r²SCAN+rVV10 gives the reaction Al-O + H2 → Al-H + H-O of one molecule with one Al-O bond in glassy Al2SiO5 (at one 1.7 Å bond picked for a low transition state and for a low product, with the attacked Al bonded to 4 O, and the leaving O to 2 Al at an angle of 126° to the bond, in the product) (remark: a learned potential made the glass; the attacked bond doesn't fully break) a Bader effective charge of the Al being attacked of 2.48 e, a leaving O Bader charge of -1.52 e, an atoms-in-molecules (AIM) net charge of the molecule's attacking hydrogen of -0.76 e and a Bader charge on the transferred H atom of 0.67 e.